Computed values

HSE06 predicts that orthorhombic Ag₂Bi₂SeSF₄ in Amm2 (remark: doubtful: the cell and its end members may not have kept one structure) has an energy of mixing from AgBiSF2 and AgBiSeF2 in the Cmcm structure of 0.777 meV/atom.